Relaxed structures from a DFT study of RuCl4 adsorbed on Ru/Si-terminated CsCl-type RuSi(110) precovered with 4.1 N(CH3)2 per nm²

They can include metastable forms and reference structures, such as a clean host or a free molecule. Learned potentials proposed many of the starting structures, and made any amorphous part.

A slab (C8Cl4H24N4Ru33Si32), relaxed in rev-vdW-DF2 with the first 32 atoms held:
105
Lattice="10.1525 0 0 -3.3842 9.5719 0 0 0 27.5" pbc="T T F"
Ru 0.846 1.196 6
Si 3.384 1.196 6
Ru 5.922 1.196 6
Si 8.46 1.196 6
Si 0 3.59 6
Ru 2.538 3.59 6
Si 5.076 3.59 6
Ru 7.614 3.59 6
Ru -0.846 5.982 6
Si 1.692 5.982 6
Ru 4.23 5.982 6
Si 6.768 5.982 6
Si -1.692 8.375 6
Ru 0.846 8.375 6
Si 3.384 8.375 6
Ru 5.922 8.375 6
Si 0 0 8.072
Ru 2.538 0 8.072
Si 5.076 0 8.072
Ru 7.614 0 8.072
Ru -0.846 2.393 8.072
Si 1.692 2.393 8.072
Ru 4.23 2.393 8.072
Si 6.768 2.393 8.072
Si -1.692 4.786 8.072
Ru 0.846 4.786 8.072
Si 3.384 4.786 8.072
Ru 5.922 4.786 8.072
Ru -2.538 7.179 8.072
Si 0 7.179 8.072
Ru 2.538 7.179 8.072
Si 5.076 7.179 8.072
Ru 5.909 1.165 10.024
Ru 7.611 3.631 10.025
Ru 0.837 1.186 10.139
Ru 2.53 3.579 10.073
Ru -0.876 6.015 10.126
Ru 4.218 6.009 10.062
Ru 0.852 8.356 10.135
Ru 5.956 8.361 10.072
Si 3.408 1.203 10.192
Si 8.405 1.208 10.179
Si -0.064 3.552 10.218
Si 6.749 5.97 10.206
Si 3.38 8.346 10.17
Si -1.707 8.375 10.205
Si 5.068 3.591 10.286
Si 1.753 5.91 10.34
Si 0.051 7.105 12.042
Si 5.204 0.044 12.136
Si 1.822 2.445 12.062
Si 5.063 7.143 12.087
Ru 4.244 9.519 12.089
Ru 2.57 0.007 12.204
Ru 4.406 2.291 12.171
Ru 9.053 2.328 12.172
Si 8.275 4.64 12.174
Ru 0.748 4.66 12.178
Ru 5.856 4.791 12.204
Ru 7.564 7.242 12.231
Ru 2.617 7.134 12.295
Si 0.157 0.148 12.373
Si 6.744 2.493 13.145
H 3.465 2.503 13.849
N -0.374 1.058 13.897
Si 4.005 5.641 13.851
H 4.886 9.088 14.013
Ru -0.498 7.435 14.226
H 1.238 2.339 14.411
Cl -0.242 5.118 14.45
Cl 1.798 7.74 14.545
Cl 7.414 7.185 14.627
Cl 2.669 0.092 14.673
C 8.846 0.229 14.662
N 2.995 4.408 14.695
C 3.601 3.112 14.801
H 5.172 0.808 14.944
C 0.353 1.888 14.866
N 6.671 2.305 14.934
H 4.669 3.147 15.024
H 8.129 0.839 15.202
H -0.294 2.708 15.192
H 5.984 4.735 15.317
N 4.722 6.393 15.329
H 6.037 9.162 15.347
H 8.034 3.848 15.435
C 5.867 1.307 15.624
H 3.088 2.501 15.558
H 0.65 1.288 15.743
H 3.819 8.262 15.736
C 7.487 3.022 15.903
H 1.926 5.747 15.948
C 2.356 4.745 15.97
C 5.527 5.417 16.042
H 6.496 0.533 16.103
H 1.546 4.025 16.174
C 4.294 7.426 16.249
H 5.285 1.775 16.441
H 8.209 2.353 16.41
H 6.343 5.911 16.598
H 6.846 3.429 16.704
H 3.065 4.683 16.817
H 4.944 4.828 16.781
H 5.171 7.809 16.805
H 3.574 7.047 17.005

A slab (C8Cl4H24N4Ru33Si32), relaxed in rev-vdW-DF2 with the first 32 atoms held:
105
Lattice="10.1525 0 0 -3.3842 9.5719 0 0 0 27.5" pbc="T T F"
Ru 0.846 1.196 6
Si 3.384 1.196 6
Ru 5.922 1.196 6
Si 8.46 1.196 6
Si 0 3.59 6
Ru 2.538 3.59 6
Si 5.076 3.59 6
Ru 7.614 3.59 6
Ru -0.846 5.982 6
Si 1.692 5.982 6
Ru 4.23 5.982 6
Si 6.768 5.982 6
Si -1.692 8.375 6
Ru 0.846 8.375 6
Si 3.384 8.375 6
Ru 5.922 8.375 6
Si 0 0 8.072
Ru 2.538 0 8.072
Si 5.076 0 8.072
Ru 7.614 0 8.072
Ru -0.846 2.393 8.072
Si 1.692 2.393 8.072
Ru 4.23 2.393 8.072
Si 6.768 2.393 8.072
Si -1.692 4.786 8.072
Ru 0.846 4.786 8.072
Si 3.384 4.786 8.072
Ru 5.922 4.786 8.072
Ru -2.538 7.179 8.072
Si 0 7.179 8.072
Ru 2.538 7.179 8.072
Si 5.076 7.179 8.072
Ru 5.853 1.211 10.042
Ru 7.58 3.53 10.035
Ru -0.813 5.994 9.976
Ru 4.248 6.014 10.036
Ru 0.867 1.16 10.118
Ru 2.489 3.551 10.112
Ru 0.835 8.395 10.14
Si 3.37 1.202 10.193
Si 8.459 1.21 10.174
Si -0.063 3.611 10.199
Si 5.014 3.614 10.245
Si 6.803 5.908 10.17
Si -1.699 8.345 10.184
Si 3.394 8.347 10.164
Ru 5.953 8.372 10.235
Si 1.755 5.911 10.255
Si 5.104 0.014 12.046
Ru 7.469 0.134 12.079
Ru 0.583 4.871 12.127
Ru -2.34 6.92 12.098
Si 0.049 7.139 12.094
Ru 4.238 2.346 12.2
Ru -0.845 2.456 12.173
Ru 5.905 4.811 12.159
Ru 2.663 7.099 12.183
Si 1.739 2.275 12.258
Si 6.86 2.557 12.275
Si 5.19 7.249 12.275
Ru -0.908 9.486 12.262
Si 6.724 9.507 12.279
Si 8.234 4.612 13.121
Si 3.97 5.451 13.415
H 1.61 4.535 13.661
N 0.716 2.539 13.793
N 5.924 8.369 13.774
H 7.707 0.207 14.143
H -2.347 7.399 14.072
Ru 4.708 0.473 14.271
C 1.03 3.84 14.37
Cl 1.827 7.758 14.375
H 0.353 0.622 14.589
Cl 3.973 2.632 14.575
C 6.848 7.61 14.609
C 4.888 8.953 14.644
Cl -0.768 9.334 14.681
H 0.158 4.307 14.82
C 0.367 1.659 14.914
N 8.301 4.669 14.911
H 6.414 6.657 14.913
H 4.169 8.189 14.963
H 1.808 3.695 15.134
H -0.763 6.49 15.079
H 7.372 2.781 15.222
H 5.908 4.833 15.196
N 3.922 5.493 15.178
H -0.633 1.923 15.27
H 7.133 8.196 15.499
H 5.337 9.416 15.535
H 1.096 1.764 15.735
C -1.252 5.732 15.705
H 1.865 5.792 15.689
C 7.861 3.59 15.782
C 5.109 5.07 15.905
C 2.842 5.655 16.151
Cl 5.879 0.682 16.31
H -2.004 6.226 16.349
H 8.711 3.172 16.353
H -0.486 5.323 16.396
H 7.15 3.95 16.543
H 4.906 4.173 16.516
H 5.442 5.875 16.591
H 2.802 4.763 16.805
H 3.032 6.534 16.793

A slab (C8Cl4H24N4Ru33Si32), relaxed in rev-vdW-DF2 with the first 32 atoms held:
105
Lattice="10.1525 0 0 -3.3842 9.5719 0 0 0 27.5" pbc="T T F"
Ru 0.846 1.196 6
Si 3.384 1.196 6
Ru 5.922 1.196 6
Si 8.46 1.196 6
Si 0 3.59 6
Ru 2.538 3.59 6
Si 5.076 3.59 6
Ru 7.614 3.59 6
Ru -0.846 5.982 6
Si 1.692 5.982 6
Ru 4.23 5.982 6
Si 6.768 5.982 6
Si -1.692 8.375 6
Ru 0.846 8.375 6
Si 3.384 8.375 6
Ru 5.922 8.375 6
Si 0 0 8.072
Ru 2.538 0 8.072
Si 5.076 0 8.072
Ru 7.614 0 8.072
Ru -0.846 2.393 8.072
Si 1.692 2.393 8.072
Ru 4.23 2.393 8.072
Si 6.768 2.393 8.072
Si -1.692 4.786 8.072
Ru 0.846 4.786 8.072
Si 3.384 4.786 8.072
Ru 5.922 4.786 8.072
Ru -2.538 7.179 8.072
Si 0 7.179 8.072
Ru 2.538 7.179 8.072
Si 5.076 7.179 8.072
Ru 0.805 1.155 10.023
Ru 2.537 3.552 10.016
Ru 7.549 3.576 10.025
Ru -0.796 5.97 10.018
Ru 4.213 6.01 10.04
Ru 5.913 1.172 10.116
Ru 0.867 8.339 10.133
Si 3.282 1.194 10.232
Si 8.449 1.213 10.175
Si 0.02 3.589 10.204
Si 4.981 3.595 10.232
Si 6.761 5.926 10.221
Si -1.727 8.294 10.209
Si 3.386 8.339 10.225
Ru 5.915 8.352 10.158
Si 1.731 5.904 10.269
Si 4.99 0.011 12.023
Si -0.019 0.227 12.084
Ru 9.252 2.53 12.105
Si 6.805 2.58 12.13
Ru -1.006 9.525 12.144
Ru 7.629 0.042 12.204
Ru 4.124 2.36 12.209
Ru 0.921 4.648 12.209
Ru 5.704 4.807 12.159
Ru -2.438 6.897 12.166
Si -0.001 6.932 12.163
Ru 2.571 7.173 12.256
Si 5.199 7.331 12.399
Si 1.683 2.215 13.141
Si -1.556 4.774 13.103
Si 3.207 4.491 13.164
N 6.336 7.265 13.893
H 5.862 5.167 14.155
Ru 2.135 9.331 14.215
Cl -0.13 8.72 14.39
H -3.194 9.251 14.387
Cl 4.998 1.999 14.519
H -0.7 2.298 14.503
Cl 7.69 0.306 14.631
C 5.905 6.138 14.715
Cl 2.725 7.206 14.665
N 1.33 1.866 14.85
H 0.989 4.785 14.784
N 8.477 4.709 14.88
C 6.804 8.273 14.854
H 7.368 2.91 14.971
N 3.066 4.467 14.951
H 4.911 6.35 15.121
C -0.012 2.056 15.329
H -0.519 6.442 15.261
H -2.378 7.949 15.252
H 6.606 5.971 15.536
C 7.717 3.719 15.619
C 1.766 4.688 15.556
H 5.027 4.151 15.709
H 6.089 8.373 15.686
H -0.38 1.152 15.845
H 3.189 1.387 15.768
C -1.109 5.688 15.792
C 2.126 1.433 15.988
C 4.013 4.346 16.047
H -0.052 2.878 16.061
H 6.838 4.172 16.109
H 1.51 3.848 16.212
H 1.76 5.596 16.183
H 1.787 0.438 16.334
H 8.314 3.283 16.437
H -1.89 6.205 16.384
H -0.459 5.183 16.529
H 3.727 3.514 16.713
H 4.011 5.269 16.665
H 1.973 2.122 16.842

A slab (C8Cl4H24N4Ru33Si32), relaxed in rev-vdW-DF2 with the first 32 atoms held:
105
Lattice="10.1525 0 0 -3.3842 9.5719 0 0 0 27.5" pbc="T T F"
Ru 0.846 1.196 6
Si 3.384 1.196 6
Ru 5.922 1.196 6
Si 8.46 1.196 6
Si 0 3.59 6
Ru 2.538 3.59 6
Si 5.076 3.59 6
Ru 7.614 3.59 6
Ru -0.846 5.982 6
Si 1.692 5.982 6
Ru 4.23 5.982 6
Si 6.768 5.982 6
Si -1.692 8.375 6
Ru 0.846 8.375 6
Si 3.384 8.375 6
Ru 5.922 8.375 6
Si 0 0 8.072
Ru 2.538 0 8.072
Si 5.076 0 8.072
Ru 7.614 0 8.072
Ru -0.846 2.393 8.072
Si 1.692 2.393 8.072
Ru 4.23 2.393 8.072
Si 6.768 2.393 8.072
Si -1.692 4.786 8.072
Ru 0.846 4.786 8.072
Si 3.384 4.786 8.072
Ru 5.922 4.786 8.072
Ru -2.538 7.179 8.072
Si 0 7.179 8.072
Ru 2.538 7.179 8.072
Si 5.076 7.179 8.072
Ru 0.807 1.155 10.022
Ru 2.538 3.553 10.016
Ru 7.55 3.577 10.025
Ru -0.795 5.971 10.018
Ru 4.214 6.01 10.039
Ru 5.915 1.172 10.116
Ru 0.87 8.338 10.135
Si 3.284 1.196 10.231
Si 8.452 1.215 10.175
Si 0.023 3.59 10.203
Si 4.983 3.597 10.23
Si 6.763 5.927 10.221
Si -1.725 8.295 10.208
Si 3.389 8.341 10.226
Ru 5.916 8.354 10.158
Si 1.734 5.906 10.268
Si 4.993 0.014 12.025
Si -0.016 0.23 12.084
Ru -0.896 2.532 12.105
Si 6.81 2.581 12.13
Ru -1.003 9.526 12.143
Ru 7.633 0.045 12.205
Ru 4.125 2.363 12.207
Ru 0.925 4.651 12.209
Ru 5.71 4.808 12.158
Ru -2.435 6.899 12.166
Si 0.003 6.933 12.162
Ru 2.58 7.172 12.256
Si 5.205 7.333 12.402
Si 1.687 2.215 13.14
Si -1.552 4.776 13.104
Si 3.213 4.494 13.162
N 6.343 7.27 13.895
H 5.849 5.178 14.159
Ru 2.146 9.329 14.216
Cl -0.119 8.718 14.386
H -3.183 9.256 14.386
Cl 5.009 1.999 14.511
H -0.689 2.304 14.513
Cl 7.698 0.309 14.633
C 5.916 6.146 14.722
Cl 2.735 7.205 14.666
H 1 4.779 14.788
N 1.34 1.868 14.85
N -1.663 4.712 14.882
C 6.814 8.279 14.854
H 7.375 2.916 14.974
N 3.078 4.466 14.95
H 4.931 6.367 15.145
C 0 2.056 15.335
H -0.5 6.44 15.26
H -2.369 7.954 15.252
H 6.629 5.969 15.528
C 7.73 3.723 15.622
C 1.779 4.685 15.558
H 5.041 4.151 15.7
H 6.1 8.381 15.687
H -0.368 1.151 15.847
H 3.202 1.385 15.76
C -1.093 5.689 15.792
C 2.141 1.432 15.985
C 4.028 4.344 16.042
H -0.036 2.874 16.072
H 6.855 4.178 16.117
H 1.527 3.845 16.216
H 1.773 5.594 16.184
H 1.802 0.438 16.331
H 8.329 3.283 16.436
H -1.872 6.212 16.382
H -0.446 5.183 16.53
H 3.745 3.51 16.707
H 4.027 5.265 16.663
H 1.992 2.121 16.84

A slab (C8Cl4H24N4Ru33Si32, net moment 0.5 μB), relaxed in rev-vdW-DF2 with the first 32 atoms held:
105
Lattice="10.1525 0 0 -3.3842 9.5719 0 0 0 27.5" pbc="T T F"
Ru 0.846 1.196 6
Si 3.384 1.196 6
Ru 5.922 1.196 6
Si 8.46 1.196 6
Si 0 3.59 6
Ru 2.538 3.59 6
Si 5.076 3.59 6
Ru 7.614 3.59 6
Ru -0.846 5.982 6
Si 1.692 5.982 6
Ru 4.23 5.982 6
Si 6.768 5.982 6
Si -1.692 8.375 6
Ru 0.846 8.375 6
Si 3.384 8.375 6
Ru 5.922 8.375 6
Si 0 0 8.072
Ru 2.538 0 8.072
Si 5.076 0 8.072
Ru 7.614 0 8.072
Ru -0.846 2.393 8.072
Si 1.692 2.393 8.072
Ru 4.23 2.393 8.072
Si 6.768 2.393 8.072
Si -1.692 4.786 8.072
Ru 0.846 4.786 8.072
Si 3.384 4.786 8.072
Ru 5.922 4.786 8.072
Ru -2.538 7.179 8.072
Si 0 7.179 8.072
Ru 2.538 7.179 8.072
Si 5.076 7.179 8.072
Ru -0.866 5.963 10.046
Ru 0.815 1.222 10.106
Ru 5.904 1.225 10.138
Ru 2.568 3.568 10.122
Ru 7.63 3.562 10.14
Ru 4.231 5.955 10.096
Ru 5.95 8.343 10.127
Ru 0.841 8.417 10.069
Si 3.377 1.2 10.194
Si 8.444 1.185 10.207
Si -0.01 3.593 10.197
Si 5.091 3.6 10.228
Si 1.632 6.007 10.236
Si 6.794 5.99 10.192
Si -1.615 8.36 10.244
Si 3.376 8.351 10.187
Si 10.145 0.013 12.095
Si 1.644 9.532 12.11
Ru 4.178 9.55 12.144
Ru 2.467 0.097 12.202
Si 1.717 2.446 12.158
Si 6.798 2.387 12.196
Si -1.624 4.843 12.153
Ru 0.82 4.778 12.158
Si 3.389 4.784 12.179
Ru 5.99 4.846 12.207
Ru 2.515 7.117 12.164
Si 4.986 7.136 12.165
Ru -2.433 7.199 12.222
Ru 9.309 2.337 12.354
Ru 4.272 2.453 12.356
Si -0.183 6.607 13.638
N 1.487 7.298 14.245
N -0.597 2.244 14.349
Cl 5.128 8.34 14.288
N 4.457 2.469 14.397
H 1.085 9.385 14.439
H 6.191 1.311 14.508
H 1.48 2.177 14.573
H 0.774 3.806 14.586
Cl 6.056 5.345 14.615
Ru 7.394 7.338 14.709
Cl -1.484 9.368 14.684
H 2.826 3.717 14.794
H 1.917 5.302 14.816
C 0.613 2.765 14.922
H 8.57 4.334 14.89
H 3.308 6.408 14.926
C 1.686 8.598 14.91
H 2.751 8.855 14.863
H 7.916 1.081 14.959
C 5.633 2.035 15.105
C 2.225 6.313 15.088
H 6.294 2.897 15.326
C 3.627 3.207 15.322
C 8.79 1.571 15.375
N -1.06 6.349 15.37
C -1.341 4.953 15.761
H 9.401 0.817 15.905
H 4.222 3.961 15.874
H 0.612 2.713 16.026
H 1.406 8.552 15.974
H 5.366 1.576 16.079
H 8.458 2.308 16.136
H 3.191 2.52 16.077
H 2.036 6.484 16.159
H -0.453 4.545 16.265
H 7.971 4.937 16.471
H -0.388 8.066 16.464
C -0.555 7 16.611
Cl 6.477 7.699 16.932
H 0.362 6.501 16.953
H -1.327 6.886 17.384

A slab (C8Cl4H24N4Ru33Si32, net moment 1.2 μB), relaxed in rev-vdW-DF2 with the first 32 atoms held:
105
Lattice="10.1525 0 0 -3.3842 9.5719 0 0 0 27.5" pbc="T T F"
Ru 0.846 1.196 6
Si 3.384 1.196 6
Ru 5.922 1.196 6
Si 8.46 1.196 6
Si 0 3.59 6
Ru 2.538 3.59 6
Si 5.076 3.59 6
Ru 7.614 3.59 6
Ru -0.846 5.982 6
Si 1.692 5.982 6
Ru 4.23 5.982 6
Si 6.768 5.982 6
Si -1.692 8.375 6
Ru 0.846 8.375 6
Si 3.384 8.375 6
Ru 5.922 8.375 6
Si 0 0 8.072
Ru 2.538 0 8.072
Si 5.076 0 8.072
Ru 7.614 0 8.072
Ru -0.846 2.393 8.072
Si 1.692 2.393 8.072
Ru 4.23 2.393 8.072
Si 6.768 2.393 8.072
Si -1.692 4.786 8.072
Ru 0.846 4.786 8.072
Si 3.384 4.786 8.072
Ru 5.922 4.786 8.072
Ru -2.538 7.179 8.072
Si 0 7.179 8.072
Ru 2.538 7.179 8.072
Si 5.076 7.179 8.072
Ru 0.816 1.191 10.072
Ru 5.955 1.181 10.095
Ru 2.567 3.561 10.101
Ru 7.609 3.615 10.07
Ru -0.808 5.958 10.098
Ru 4.198 5.984 10.085
Ru 5.954 8.339 10.102
Ru 0.839 8.402 10.07
Si 3.394 1.233 10.194
Si 8.426 1.171 10.192
Si -0.008 3.539 10.174
Si 5.119 3.611 10.174
Si 1.657 5.959 10.203
Si 6.784 6.013 10.191
Si 3.369 8.328 10.168
Si -1.647 8.397 10.172
Si 5.02 0.017 12.101
Si 10.124 0.045 12.102
Ru 9.128 2.343 12.149
Si 3.353 4.831 12.105
Si 8.413 4.794 12.105
Ru 5.913 4.95 12.148
Ru 2.518 0.178 12.151
Ru 4.377 2.527 12.197
Ru 0.768 4.592 12.202
Ru 2.339 7.146 12.163
Ru -2.383 7.312 12.19
Ru 4.144 9.384 12.181
Si 5.389 7.268 12.612
Si 6.766 2.058 12.663
Si 1.994 2.49 12.659
Si -0.01 6.831 12.691
N 4.661 8.171 14.044
N 5.681 2.429 14.113
N 1.302 3.385 14.116
H 2.818 7 14.089
N -1.109 7.218 14.122
H -0.537 2.253 14.182
H 6.172 4.536 14.166
H -0.575 9.311 14.168
H 5.271 0.409 14.62
H 3.091 4.418 14.606
H -1.545 5.205 14.623
H 6.451 9.168 14.58
C 5.911 3.684 14.843
C 3.533 7.554 14.758
C 0.19 2.772 14.855
C -0.876 8.476 14.85
C 5.523 8.817 15.05
C 5.339 1.392 15.102
C 2.187 4.038 15.098
C -1.495 6.189 15.106
H 2.956 8.304 15.315
H -0.364 3.53 15.428
H 5.022 3.981 15.419
H -1.784 8.791 15.387
H 8.383 0.106 15.495
H 6.76 3.573 15.545
H 7.665 6.424 15.527
H 3.897 6.796 15.473
H 4.366 1.623 15.568
H 0.569 2.005 15.559
H 1.672 4.882 15.584
H -0.056 8.351 15.581
H 6.103 1.342 15.9
H 2.488 3.32 15.883
H -0.76 6.151 15.929
H 5.765 8.107 15.861
Cl 1.401 6.861 17.395
Cl 4.687 5.673 17.622
Cl 3.747 9.141 18.158
Ru 3.281 7.035 18.714
Cl 4.103 6.785 20.769

A slab (C8H24N4Ru32Si32), relaxed in rev-vdW-DF2 with the first 32 atoms held:
100
Lattice="10.1525 0 0 -3.3842 9.5719 0 0 0 27.5" pbc="T T F"
Ru 0.846 1.196 6
Si 3.384 1.196 6
Ru 5.922 1.196 6
Si 8.46 1.196 6
Si 0 3.59 6
Ru 2.538 3.59 6
Si 5.076 3.59 6
Ru 7.614 3.59 6
Ru -0.846 5.982 6
Si 1.692 5.982 6
Ru 4.23 5.982 6
Si 6.768 5.982 6
Si -1.692 8.375 6
Ru 0.846 8.375 6
Si 3.384 8.375 6
Ru 5.922 8.375 6
Si 0 0 8.072
Ru 2.538 0 8.072
Si 5.076 0 8.072
Ru 7.614 0 8.072
Ru -0.846 2.393 8.072
Si 1.692 2.393 8.072
Ru 4.23 2.393 8.072
Si 6.768 2.393 8.072
Si -1.692 4.786 8.072
Ru 0.846 4.786 8.072
Si 3.384 4.786 8.072
Ru 5.922 4.786 8.072
Ru -2.538 7.179 8.072
Si 0 7.179 8.072
Ru 2.538 7.179 8.072
Si 5.076 7.179 8.072
Ru 0.822 1.171 10.035
Ru 2.526 3.581 10.005
Ru 7.593 3.575 10.03
Ru -0.83 6.025 10.05
Ru 4.249 6.008 10.018
Ru 5.894 1.205 10.066
Ru 5.952 8.341 10.129
Ru 0.873 8.377 10.092
Si 3.353 1.209 10.192
Si 8.454 1.203 10.156
Si 0 3.596 10.211
Si 5.024 3.599 10.189
Si 1.726 5.939 10.219
Si 6.789 5.955 10.243
Si -1.702 8.341 10.199
Si 3.38 8.35 10.174
Ru 7.588 0.013 12.081
Si 0.031 0.076 12.096
Ru 4.163 2.402 12.143
Ru 9.294 2.423 12.11
Ru 5.863 4.742 12.124
Ru 2.581 7.132 12.145
Ru -0.851 9.539 12.102
Si 6.781 2.424 12.198
Ru 0.841 4.725 12.168
Si -0.026 7.075 12.215
Ru 7.635 7.054 12.234
Si 1.708 9.567 12.205
Si 5.068 7.248 12.502
Si 8.4 4.7 12.919
Si 1.775 2.341 12.961
Si 3.254 4.676 12.964
N 6.106 7.361 14.044
H 5.9 5.273 14.398
H 6.182 9.481 14.357
H 3.499 0.742 14.665
N 1.697 1.842 14.659
N 8.454 4.522 14.701
N 3.235 4.838 14.728
H 2.046 6.576 14.719
H 7.085 2.921 14.844
H -0.324 6.103 14.916
C 6.131 8.542 14.921
H -0.061 2.903 14.992
C 6.001 6.22 14.954
H 4.375 3.107 15.064
C 2.599 0.885 15.282
C 2.568 5.915 15.431
H -1.262 9.468 15.42
C 0.629 2.25 15.54
C 7.678 3.585 15.489
C -0.882 5.385 15.532
H 5.214 8.578 15.541
C 3.858 3.896 15.631
H 6.895 6.168 15.585
H 5.123 6.345 15.604
H 7.006 8.481 15.588
H 0.06 1.385 15.934
H 3.279 6.54 16.009
H 8.329 2.954 16.122
H -0.159 4.795 16.124
H 6.984 4.112 16.173
H 1.83 5.52 16.154
H 2.915 1.242 16.281
H 3.108 3.423 16.29
H 4.597 4.393 16.292
H -1.495 5.957 16.259
H 1.023 2.798 16.422
